Simulation summary

hydroxylated (-111) surface of monoclinic HfO2 with 2.3 terminal and 2.3 bridging OH groups per nm², C atom (bonded to 2 H, C and Al, and to Hf of the surface) of intact adsorbed AlEt3, at a coverage of 0.76/nm²; HSE06 ΔSCF on r2SCAN+rVV10 geometries (remark: its lab check passed, but had no case like this; a bond of the surface opens); C 1s XPS binding energy referred to the vacuum level of the surface before adsorption and calibrated to a single measured peak 288.72 eV
α-cristobalite SiO2(101) with 4.9 Q³ silanols/nm², C atom (in C12H34HfN4; bonded to 3 H and N; C-N 1.45 Å) of reacted Hf(NEtMe)4 (turned into C12H34HfN4 (with H2 from the slab, on O)), at a coverage of 0.61/nm²; PBEsol ΔSCF on r2SCAN+rVV10 geometries (remark: its lab check passed, but had no case like this; other products may be lower); C 1s XPS binding energy referred to the vacuum level of the surface before adsorption and calibrated to a single measured peak 292.03 eV
Ir(111)-(2×2) with 0.25 ML of O in fcc sites, C atom (in C5MoO5; bonded to O, and to 3 Ir of the surface) of reacted Mo(CO)6 (split into C5MoO5 (on Ir and O) and CO (on Ir)), at a coverage of 0.98/nm²; r2SCAN ΔSCF on r2SCAN+rVV10 geometries (remark: its lab check passed, but had no case like this; other products may be lower); C 1s XPS peak position on a Fermi-referenced binding-energy scale calibrated with one measured line 285.55 eV
bare AlN(10-10), C atom (in C2H5S; bonded to 2 H, C and S) of reacted EtSH (split into C2H5S (on Al) and H (on N)), coverage 1.08 per nm²; r2SCAN ΔSCF on r2SCAN+rVV10 geometries (remark: its lab check passed, but had no case like this; other products may be lower); C 1s XPS binding energy referred to the vacuum level of the surface before adsorption and calibrated to a single measured peak 289.84 eV
bare Rh(111), C atom (in C4MoO4; bonded to O and Mo, and to 3 Rh of the surface) of reacted Mo(CO)6 (split into C4MoO4 (on Rh) and 2 × CO (on Rh)), coverage 1.01 per nm²; RPBE ΔSCF on r2SCAN+rVV10 geometries (remark: its lab check passed, but had no case like this; other products may be lower); C 1s XPS peak position on a Fermi-referenced binding-energy scale calibrated with one measured line 285.26 eV
bare GaAs(110), C atom (in C2H6N; bonded to 3 H and N; one of 2 alike) of the adsorbed product of the step Hf(NMe2)4 → Hf(NMe2)3* + NMe2*, coverage 0.74 per nm²; PBEsol ΔSCF on r2SCAN+rVV10 geometries (remark: its lab check passed, but had no case like this; the product may have lower forms); C 1s XPS binding energy referred to the vacuum level of the surface before adsorption and calibrated to a single measured peak 290.01 eV
hydroxylated β-Ga2O3(010), with 5.8 terminal OH and 5.8 bridging OH per nm², C atom (in C6H6N; bonded to N and 2 C) of the adsorbed product of the step OH* + aniline → NHPh* + H2O, coverage 0.73 per nm²; HSE06 ΔSCF on r2SCAN+rVV10 geometries (remark: its lab check passed, but had no case like this; the product may have lower forms); C 1s XPS binding energy referred to the vacuum level of the surface before adsorption and calibrated to a single measured peak 290.14 eV
gaseous chlorodimethylindium (InMe2Cl), C atom (bonded to 3 H and In; one of 2 alike), gas phase, single molecule; r2SCAN ΔSCF on r2SCAN+rVV10 geometries (remark: its lab check passed, but lacked some of these elements); C 1s BE (vs. E_vac, one-point calibration to experiment) 290.08 eV; XPS chemical shift of C 1s vs. C bonded to 4 H in CH4(g) -0.76 eV; initial-state part of BE(C 1s) − BE(1s of C bonded to 4 H in CH4 gas) 0.63 eV; core-hole screening part of the C 1s CLS relative to C coordinated to 4 H in an isolated CH4 molecule -1.39 eV
clean (110) surface of NiAl, C atom (in a molecule with no bond to the surface; bonded to 2 H and 2 C; one of 2 alike) of intact adsorbed Ru(EtCp)2, at a coverage of 1.08/nm²; PBEsol ΔSCF on r2SCAN+rVV10 geometries (remark: its lab check passed, but had no case like this; the hole is probably overscreened in this small cell); C 1s XPS peak position on a Fermi-referenced binding-energy scale calibrated with one measured line 285.28 eV
gaseous tricarbonyl(1,3-cyclohexadiene)ruthenium (Ru(chd)(CO)3), C atom (bonded to H, 2 C and Ru; C-C 1.41 to 1.43 Å, C-Ru 2.19 Å; one of 2 alike), gas phase, single molecule; PBEsol ΔSCF on r2SCAN+rVV10 geometries (remark: its lab check passed, but lacked some of these elements); C 1s BE (vs. E_vac, one-point calibration to experiment) 290.99 eV; XPS chemical shift of C 1s vs. C bonded to 4 H in CH4(g) 0.15 eV
clean (110) surface of RuAl, C atom (in C12H13Ru; bonded to H, 2 C and Ru; one of 5 alike) of reacted (benzene)(1,3-cyclohexadiene)ruthenium (split into C12H13Ru (on Al and Ru) and H (on Ru)), at a coverage of 1.00/nm²; r2SCAN ΔSCF on r2SCAN+rVV10 geometries (remark: its lab check passed, but had no case like this; other products may be lower); C 1s XPS peak position on a Fermi-referenced binding-energy scale calibrated with one measured line 284.18 eV
clean (100) surface of TiN, C atom (bonded to 2 H, N and C) of intact adsorbed BuNH2, at a coverage of 0.86/nm²; PBEsol ΔSCF on r2SCAN+rVV10 geometries (remark: its lab check passed, but had no case like this; the hole is probably overscreened in this small cell); C 1s XPS peak position on a Fermi-referenced binding-energy scale calibrated with one measured line 287.29 eV
gaseous tris(dimethylamino)phosphine (P(NMe2)3), C atom (bonded to 3 H and N; one of 6 alike), isolated molecule; r2SCAN ΔSCF on r2SCAN+rVV10 geometries; C 1s BE (vs. E_vac, one-point calibration to experiment) 291.01 eV; XPS chemical shift of C 1s vs. C bonded to 4 H in CH4(g) 0.17 eV; initial-state part of BE(C 1s) − BE(1s of C bonded to 4 H in CH4 gas) 1.04 eV; core-hole screening part of the C 1s CLS relative to C coordinated to 4 H in an isolated CH4 molecule -0.87 eV
gaseous 2,4-dimethyl-1,3-pentadiene (Hdmpd), C atom (bonded to 3 H and C; the higher in binding energy of 2 such), gas phase, single molecule; PBEsol ΔSCF on r2SCAN+rVV10 geometries; C 1s BE (vs. E_vac, one-point calibration to experiment) 290.50 eV; XPS chemical shift of C 1s vs. C bonded to 4 H in CH4(g) -0.34 eV
0.5 ML O(3-fold hollow)/Mo(110)-(2×1), C atom (in C8H10O2Ru; bonded to O and Ru) of reacted tricarbonyl(2,3-dimethylbutadiene)ruthenium (split into C8H10O2Ru (on Mo and O) and CO (on Mo)), at a coverage of 0.89/nm²; RPBE ΔSCF on r2SCAN+rVV10 geometries (remark: its lab check passed, but had no case like this; other products may be lower); C 1s XPS peak position on a Fermi-referenced binding-energy scale calibrated with one measured line 286.26 eV
hydroxylated hexagonal La2O3(0001) (10.0 OH/nm²), C atom (in C6H18HfN3; bonded to 3 H and N; one of 6 alike) of the adsorbed product of the step O-H* + Hf(NMe2)4 → O-Hf(NMe2)3* + HNMe2, at a coverage of 0.83/nm²; PBEsol ΔSCF on r2SCAN+rVV10 geometries (remark: its lab check passed, but had no case like this; one of several forms of this termination; the surface is metastable, as it has a lower form; the product may have lower forms; a little less sure, as it converged slowly); C 1s XPS binding energy referred to the vacuum level of the surface before adsorption and calibrated to a single measured peak 288.86 eV
clean, distorted cubic TaN(100) surface, C atom (in C4F2; bonded to F and 2 C) of reacted hexafluorobutadiene (split into C4F2 (on N and Ta) and 4 × F (on Ta)), at a coverage of 0.65/nm²; PBEsol ΔSCF on r2SCAN+rVV10 geometries (remark: its lab check passed, but had no case like this; the thin slab distorts; the surface is metastable, as it has a lower form; the slab is probably too thin, so it may be 0.4 eV off; other products may be lower); C 1s XPS peak position on a Fermi-referenced binding-energy scale calibrated with one measured line 286.15 eV
bare (0001)-oriented β-Si3N4 surface, C atom (in C3H8Si; bonded to 2 H and Si, and to Si of the surface) of reacted SiMe3Cl (split into C3H8Si (on N and Si), H (on N) and Cl (on Si)), at a coverage of 0.67/nm²; HSE06 ΔSCF on r2SCAN+rVV10 geometries (remark: its lab check passed, but had no case like this; the surface is metastable, as it has a lower form; other products may be lower); C 1s XPS binding energy referred to the vacuum level of the surface before adsorption and calibrated to a single measured peak 288.85 eV
gaseous triethoxyborane (B(OEt)3), C atom (bonded to 2 H, O and C; one of 3 alike), isolated molecule; HSE06 ΔSCF on r2SCAN+rVV10 geometries; C 1s BE (vs. E_vac, one-point calibration to experiment) 292.05 eV; XPS chemical shift of C 1s vs. C bonded to 4 H in CH4(g) 1.21 eV
clean (10-10) surface of GaN, C atom (in CH3In; bonded to 3 H and In) of reacted InMe3 (split into CH3In (on Ga and N), CH3 (on N) and CH3 (on Ga)), at a coverage of 1.01/nm²; PBEsol ΔSCF on r2SCAN+rVV10 geometries (remark: its lab check passed, but had no case like this; other products may be lower); C 1s XPS binding energy referred to the vacuum level of the surface before adsorption and calibrated to a single measured peak 289.05 eV
adsorbate-free Ru (0001) facet, C atom (bonded to 3 H and Al, and to Ru of the surface; C-Al 2.01 Å, C-surface Ru 2.54 Å; one of 2 alike) of intact adsorbed AlMe3, at a coverage of 0.99/nm²; RPBE ΔSCF on r2SCAN+rVV10 geometries (remark: its lab check passed, but had no case like this; at best metastable, as a reacted form is lower); C 1s XPS peak position on a Fermi-referenced binding-energy scale calibrated with one measured line 283.49 eV
bare α-Al2O3 (0001) substrate, C atom (bonded to 2 O, and to O of the surface) of intact adsorbed CO2, at a coverage of 0.73/nm²; PBEsol ΔSCF on r2SCAN+rVV10 geometries (remark: less sure, as electrons probably drifted into a level that the hole pulls down); C 1s XPS binding energy referred to the vacuum level of the surface before adsorption and calibrated to a single measured peak 295.56 eV
gaseous bis(acetylacetonato)tin (Sn(acac)2), C atom (bonded to 3 H and C; one of 4 alike), isolated molecule; PBEsol ΔSCF on r2SCAN+rVV10 geometries; C 1s BE (vs. E_vac, one-point calibration to experiment) 290.54 eV; XPS chemical shift of C 1s vs. C bonded to 4 H in CH4(g) -0.30 eV
gaseous hexafluorobutadiene (C4F6), C atom (bonded to 2 F and C; one of 2 alike), gas phase, single molecule; PBEsol ΔSCF on r2SCAN+rVV10 geometries; C 1s BE (vs. E_vac, one-point calibration to experiment) 295.97 eV; XPS chemical shift of C 1s vs. C bonded to 4 H in CH4(g) 5.13 eV